Simulation summary

the fourth intermediate in the aqueous cleavage of the Si-Si bond of SiH2(OH)-Si(OH)3 (a cluster model of silicon) by HF2⁻, 3 further explicit waters, etchant at 1 mol/L, associative path; at this point: with the bond broken and a new group on the center by ωB97M-V/SMD//B3LYP-D4 => intrinsic atomic orbital charge on the central Si 1.44 e, intrinsic atomic orbital charge on the leaving Si 0.84 e
zinc-blende SiGe, defect pair of a silicon vacancy and a boron-for-germanium substitution, an ordered alloy, charge -1, spin 1, about C3v symmetry, nucleus: Ge with 4 Si at 2.40 to 2.41 Å, 4.08 Å from the atom with the most spin, mean of 3 alike by DD-PBE0 on HSE06 geometries (remark: the ground state is unsure) => net spin on the atom (in its Voronoi cell) 0.026 electrons
reaction 2 MoOF4(g) + 3/4 Si2H6(g) → Mo(s) + MoO2F2(g) + 3/2 SiF4(g) + 9/4 H2(g) by optB88-vdW//rev-vdW-DF2 (remark: this method missed its lab check, putting depositions too far uphill) => electronic reaction energy -5.62 eV, reaction free energy with each gas at 1 bar (200 °C) -6.62 eV, reaction free energy with each gas at 1 bar (300 °C) -6.81 eV, reaction free energy with each gas at 1 bar (400 °C) -7.01 eV
gaseous Ga(OH2), name: aquagallium by r2SCAN-D4//ωB97X-D3(BJ) (remark: not checked against measurements) => vertical ionization energy 5.37 eV, adiabatic ionization energy 5.27 eV, adiabatic electron affinity (the anion is in loosely held pieces) 0.58 eV, anion vertical detachment energy (the anion is in loosely held pieces) 0.78 eV